Within r2SCAN+rVV10, a surface Zn atom (bonded to 5 O; 1.1 Å below the surface's top heavy atom; one of 6 alike) of hydroxylated wurtzite ZnO(0001), with 5.6 bridging OH per nm² (remark: the slab has an unscreened polarization field) is found to have a shortest bond length Zn-O of 1.98 Å and a longest bond length Zn-O of 2.21 Å.
Within r2SCAN+rVV10, a surface Zn atom (bonded to 3 O, and to Cl of the adsorbate; 1.6 Å below the adsorbate-free surface's top heavy atom) beside intact adsorbed TaCl5 on bare amorphous InGaZnO₄ substrate (adsorbate coverage of 0.86 per nm²) (remark: one small patch, and a learned potential made the glass; partly dissociated, with a bond stretched by over 18%; a bond of the surface opens) is found to have a shortest bond length Zn-O of 1.90 Å, a longest bond length Zn-O of 2.04 Å and a bond length Zn-Cl (to the adsorbate) of 2.30 Å.